First-principles data

Ir [Fm-3m, No. 225], Ir on an interstitial site at the 90° (edge) 1/2⟨110⟩ dislocation, Burgers vector 1/2⟨110⟩, line along ⟨112⟩, glide plane (111), one defect per 9.4 Å of line / r2SCAN on PBEsol geometries (remark: this method missed its lab check in other metals; may not be converged with the cell's size) / defect–dislocation binding energy, positive for attraction: 8.53 eV